Computed values

According to PBEsol, a sheet of SbScTe3 has a mean electron effective mass of 0.27 electron masses.